rev-vdW-DF2 gives the reaction Ru(C2H5)Cp(CO)2* → Ru(cyclo[CCHCHCHCH])(C2H5)(CO)2* + H* on Ru(10-15) precovered with 1.8 (Cp) per nm² (supercell area of 1.69 nm²) a C–H distance in the transition state, breaking bond of 1.39 Å, an imaginary frequency of the transition state (magnitude, rigid slab) of 582 cm⁻¹, a Q_ads^TS (Bader, net) of -1.35 e and a ΔZPE‡ (forward) of -0.17 eV.

rev-vdW-DF2 predicts that the reaction CH3CH(CH3)OH* → CH3C(CH3)OH* + H* on Mo(110) precovered with 10.7 O per nm² (1.12 nm² cell) (remark: the layer has a lower arrangement that the search missed) has a C–H distance in the transition state, breaking bond of 1.54 Å, an imaginary frequency of the transition state (magnitude, rigid slab) of 779 cm⁻¹, a Q_ads^TS (Bader, net) of -0.23 e and a ΔZPE‡ (forward) of -0.18 eV.

rev-vdW-DF2 gives CH₂NH₂* → CHNH₂* + H* on Al/Cu-terminated θ-CuAl₂(101) a C–H distance in the transition state, breaking bond of 1.80 Å, an imaginary frequency of the transition state (magnitude, rigid slab) of 951 cm⁻¹, a Q_ads^TS (Bader, net) of -1.19 e and a ΔZPE‡ (forward) of -0.16 eV.

rev-vdW-DF2 predicts that the NiSi(010) surface step CH₃CH(CH₂)NC(CH₂)NCH(CH₃)CH₃(ad) → CH₃CH(CH₃)NC(CH₂)NCH(CH₂)CH₂(ad) + H(ad) (Ni/Si-terminated, cell edges b < a < c) has a C–H distance in the transition state, breaking bond of 1.69 Å, an imaginary frequency of the transition state (magnitude, rigid slab) of 779 cm⁻¹, a Q_ads^TS (Bader, net) of -2.20 e and a ΔZPE‡ (forward) of -0.15 eV.

rev-vdW-DF2 predicts that HCO_ads → CO_ads + H_ads on aluminum-terminated NiAl(100) has a C–H distance in the transition state, breaking bond of 1.84 Å, an imaginary frequency of the transition state (magnitude, rigid slab) of 775 cm⁻¹, a Q_ads^TS (Bader, net) of -2.64 e and a ΔZPE‡ (forward) of -0.16 eV.

rev-vdW-DF2 predicts that the reaction Co(EtCp)* → Co(cyclo[C(CHCH3)CHCHCHCH])* + H* on Co/Si-terminated CoSi2(110) has a C–H distance in the transition state, breaking bond of 1.72 Å, an imaginary frequency of the transition state (magnitude, rigid slab) of 632 cm⁻¹, a Q_ads^TS (Bader, net) of -0.87 e and a ΔZPE‡ (forward) of -0.23 eV.

rev-vdW-DF2 predicts that the reaction Ir(EtCp)(cod)* → Ir(cyclo[CCH2CH2CHCHCH2CH2CH])(EtCp)* + H* on Ir(211) precovered with 7.7 CO per nm² (1.82 nm² cell, cod: 1,5-cyclooctadiene) (remark: the barrier may be too high, as the path starts above the reactants' lowest state) has a C–H distance in the transition state, breaking bond of 1.65 Å, an imaginary frequency of the transition state (magnitude, rigid slab) of 687 cm⁻¹, a Q_ads^TS (Bader, net) of 0.63 e and a ΔZPE‡ (forward) of -0.15 eV.

rev-vdW-DF2 predicts that the reaction Ru(tmm)(CO)3* → Ru(CH2C(CH)CH2)(CO)3* + H* on Al/Ru-terminated RuAl(110) (tmm: trimethylenemethane) has a C–H distance in the transition state, breaking bond of 1.58 Å, an imaginary frequency of the transition state (magnitude, rigid slab) of 802 cm⁻¹, a Q_ads^TS (Bader, net) of -2.02 e and a ΔZPE‡ (forward) of -0.15 eV.

rev-vdW-DF2 predicts that the reaction CH3OH* → CH2OH* + H* on Si-terminated ZrSi2(021) (axes c < a < b) has a C–H distance in the transition state, breaking bond of 1.65 Å, an imaginary frequency of the transition state (magnitude, rigid slab) of 906 cm⁻¹, a Q_ads^TS (Bader, net) of -0.74 e and a ΔZPE‡ (forward) of -0.19 eV.

rev-vdW-DF2 gives the reaction Ti(N(CH3)2)3(Cp)* → Ti(CH3NCH2)(N(CH3)2)2(Cp)* + H* on Si-terminated C54-TiSi2(111) precovered with 2.8 (Cp) per nm² (supercell area of 1.82 nm²) a C–H distance in the transition state, breaking bond of 1.71 Å, an imaginary frequency of the transition state (magnitude, rigid slab) of 643 cm⁻¹, a Q_ads^TS (Bader, net) of 0.18 e and a ΔZPE‡ (forward) of -0.13 eV.

rev-vdW-DF2 gives HCOOH* dissociation to COOH* + H* on Cl/Rh(211) with 5.6 Cl atoms/nm² (supercell area of 1.07 nm²) (remark: the barrier may be too high, as the path starts above the reactants' lowest state) a C–H distance in the transition state, breaking bond of 1.19 Å, an imaginary frequency of the transition state (magnitude, rigid slab) of 77 cm⁻¹, a Q_ads^TS (Bader, net) of -0.08 e and a ΔZPE‡ (forward) of -0.08 eV.